Formula & Symmetry & System & Method & Remark & Smallest-magnitude principal value of the ¹⁷⁷Hf hyperfine tensor [MHz] & Hafnium-177 hyperfine interaction tensor eigenvalue with the middle absolute value [MHz] & ¹⁷⁷Hf principal hyperfine coupling constant (largest in magnitude) [MHz] \\
\hline
HfO2 & Pca21 & C on O's site next to N on O's site, charge 0, spin 1/2, on the O site with 4 Hf at a mean 2.18 Å and the O site with 4 Hf at a mean 2.18 Å, about C1 symmetry, nucleus: Hf with 6 O at 2.07 to 2.22 Å and 1 C at 2.37 Å, 2.37 Å from the atom with the most spin & HSE & the electron may be partly the host's own; the isotropic part lacks core polarization & 64.9 & 66.9 & 83.7 \\